{"formula": "V3C", "sg": "Pnma", "case": "(100) surface, 8.2 Å film", "xc": "r²SCAN+rVV10", "density of states within about 0.2 eV of the Fermi level [states/eV per atom]": 0.836}